Q: What does r²SCAN give for monoclinic In2NbO8Sb [Cm]?
A: The volumetric mass density is 5.573 g cm⁻³, the mean nearest-neighbour distance is 1.955 angstrom, the lattice constant a is 13.15 angstrom, the b lattice parameter is 3.919 angstrom, the c lattice constant is 6.917 angstrom and the lattice parameter β (conventional cell) is 106.9 deg.

Q: What does DFT-LDA give for tetragonal Ba2LaLiO12Ti4 [I4/mmm]?
A: The volumetric mass density is 5.705 g cm⁻³, the mean nearest-neighbour distance is 2.086 angstrom, the lattice constant a is 5.494 angstrom, the c lattice constant is 15.51 angstrom and the avg. NN distance at the Ba site (12 neighbors) is 2.785 angstrom.

Task: estimate the GGA-PBEsol result for BaSrZrTiO6 [P4/n].
Answer: volumetric mass density 5.788 g cm⁻³, mean nearest-neighbour distance 2.128 angstrom, lattice constant a 5.709 angstrom and c lattice constant 8.099 angstrom

Task: estimate the GGA-PBE result for monoclinic IrPt3Si4 [Pm].
Answer: volumetric mass density 12.27 g cm⁻³, mean nearest-neighbour distance 2.424 angstrom, lattice constant a 5.550 angstrom, b lattice parameter 3.606 angstrom, c lattice constant 6.019 angstrom and lattice parameter β (conventional cell) 90.37 deg

Task: estimate the GGA-PBEsol result for cubic BaHfO6SnSr [F-43m] ([110] axis strained uniaxially by +1.5%).
Answer: volumetric mass density 7.359 g cm⁻³, mean nearest-neighbour distance 2.221 angstrom, shortest O nearest-neighbour distance 2.047 angstrom, d_max from O to its first coordination shell 2.067 angstrom and mean strain normal to the load axis -0.378 %

Q: What does GGA-PBEsol give for zinc-blende tantalum carbide?
A: The volumetric mass density is 11.64 g cm⁻³, the mean nearest-neighbour distance is 2.076 angstrom, the lattice constant a is 4.793 angstrom and the closest interatomic contact involving tantalum is 2.076 angstrom.
Experimentally, TaC (Fm-3m) has a density of 14.48 g/cm³ (theoretical (fully dense)).

Task: estimate the r²SCAN result for cubic CSi7 [P-43m] ((001) biaxial strain, ε = -1.5%).
Answer: volumetric mass density 2.556 g cm⁻³, mean nearest-neighbour distance 2.116 angstrom, shortest C nearest-neighbour distance 2.000 angstrom, d_max from C to its first coordination shell 2.000 angstrom and strain component in the direction normal to (001) 1.024 %

Q: What does r²SCAN give for cubic HgSO4 (mercuric sulfate) [F-43m]?
A: The volumetric mass density is 3.286 g cm⁻³, the mean nearest-neighbour distance is 1.588 angstrom, the lattice constant a is 8.432 angstrom and the avg. NN distance at the Hg site (4 neighbors) is 2.181 angstrom.
In experiments on HgSO4 (Pmn21), the density is 6.47 g/cm³.

Task: estimate the r²SCAN result for hexagonal VS (vanadium monosulfide) [P-6m2].
Answer: volumetric mass density 5.241 g cm⁻³, mean nearest-neighbour distance 2.378 angstrom, lattice constant a 3.143 angstrom, c lattice constant 3.074 angstrom and avg. NN distance at the V site (6 neighbors) 2.378 angstrom
In experiments on VS (phase not stated), the density is 4.89 g/cm³.

Q: What does r²SCAN give for tetragonal Ag2CaO4Si [I-42m]?
A: The volumetric mass density is 5.360 g cm⁻³, the mean nearest-neighbour distance is 1.908 angstrom, the lattice constant a is 6.006 angstrom, the c lattice constant is 5.976 angstrom and the avg. NN distance at the Ag site (4 neighbors) is 2.328 angstrom.

Task: estimate the GGA-PBEsol result for tetragonal CoScTe [P42/mmc].
Answer: volumetric mass density 6.799 g cm⁻³ and mean nearest-neighbour distance 2.645 angstrom

Task: estimate the GGA-PBEsol result for tetragonal Sr2MgWO6 (strontium magnesium tungstate) [P4/mcc].
Answer: volumetric mass density 6.393 g cm⁻³, mean nearest-neighbour distance 2.062 angstrom, lattice constant a 5.578 angstrom and c lattice constant 8.004 angstrom

Task: estimate the GGA-PBEsol result for AgCrSe2 [R3m] (no spin).
Answer: volumetric mass density 7.486 g cm⁻³ and mean nearest-neighbour distance 2.453 angstrom

Q: What does GGA-PBEsol give for tetragonal FeGa2Se4 [P-42m] (remark: not the ground state)?
A: The volumetric mass density is 5.202 g cm⁻³, the mean nearest-neighbour distance is 2.402 angstrom, the lattice constant a is 5.408 angstrom, the c lattice constant is 5.580 angstrom and the avg. NN distance at the Se site (3 neighbors) is 2.418 angstrom.

Q: What does GGA-PBEsol give for rhombohedral AsGa4P3 [R-3m]?
A: The volumetric mass density is 5.444 g cm⁻³, the mean nearest-neighbour distance is 2.534 angstrom, the lattice constant a is 3.619 angstrom, the c lattice constant is 36.03 angstrom and the avg. NN distance at the Ga site (6 neighbors) is 2.575 angstrom.

Q: What does GGA-PBEsol give for NbNi2Ga [P4/mmm] (remark: doubtful)?
A: The volumetric mass density is 9.096 g cm⁻³.